Computed values

[PBEsol] ordered Si0.5Sn0.5 in P-3m1, trigonal: cell volume per atom = 26.5 Å3/atom